| Crystal | Case | Method | Remark | Result |
|---|---|---|---|---|
| H2 adsorbed on Rh(111) with an Cl precoverage of 4.0 nm⁻² | A = 1.01 nm² | rev-vdW-DF2 | - | net adsorbate charge (Bader partitioning of the electron density) 0.04 e; work function change upon adsorption, ΔΦ -0.11 eV; highest adsorbate normal-mode frequency (harmonic approximation) 2457 1/cm |
| SiMe3(OEt) adsorbed on bare RuO2(110) | non-dissociative adsorption, θ = 0.85 nm⁻² | r2SCAN+rVV10 | the slab's magnetism is unchecked; the slab's magnetism is probably much exaggerated | Bader net charge on the adsorbed molecule or its fragments 0.23 e; adsorption-induced work function change -1.27 eV; absolute net spin population of the adsorbate from Hirshfeld analysis 0.01 μ_B |
| CO2 adsorbed on hydroxylated α-quartz SiO2(0001) with 9.7 geminal OH groups per nm² | non-dissociative adsorption, θ = 0.70 nm⁻² | r2SCAN+rVV10 | - | Bader net charge on the adsorbed molecule or its fragments -0.01 e; shift in the local vacuum level above the surface upon adsorption -0.01 eV |
| Ta(N(CH3)2)4(NH2) adsorbed on N-terminated ε-TaN(10-11) | - | rev-vdW-DF2 | some starts fell apart, so it may be short-lived | net adsorbate charge (Bader partitioning of the electron density) -0.30 e; adsorption-induced work function change at a coverage of one adsorbate per 1.96 nm² -1.08 eV; highest adsorbate normal-mode frequency (harmonic approximation) 3403 1/cm |
| F* on clean Cu(111) | 1.14/nm² coverage | r2SCAN+rVV10 | - | Bader net charge on the adsorbed molecule or its fragments -0.72 e; adsorption-induced work function change 0.17 eV; absolute net spin population of the adsorbate from Hirshfeld analysis 0.00 μ_B |
| OH on N/Ti-terminated TiN(100) | - | rev-vdW-DF2 | - | net adsorbate charge (Bader partitioning of the electron density) -0.60 e; adsorption-induced work function change at a coverage of one adsorbate per 1.07 nm² 0.24 eV; highest adsorbate normal-mode frequency (harmonic approximation) 3736 1/cm |
| W(OH) adsorbed on Si-terminated tetragonal WSi2(112) | - | rev-vdW-DF2 | - | net adsorbate charge (Bader partitioning of the electron density) 0.14 e; adsorption-induced work function change at a coverage of one adsorbate per 1.24 nm² -0.41 eV; highest adsorbate normal-mode frequency (harmonic approximation) 3742 1/cm |
| CF2 adsorbed on amorphous HfO2 with 6.7 F per nm² | coverage 0.84 per nm², intact | r2SCAN+rVV10 | one small patch, and a learned potential made the glass; the surface is metastable, as it has a lower form; at best metastable, as a reacted form is lower in r2SCAN+rVV10; a bond of the surface opens | Bader net charge on the adsorbed molecule or its fragments -0.10 e; shift in the local vacuum level above the surface upon adsorption 0.42 eV |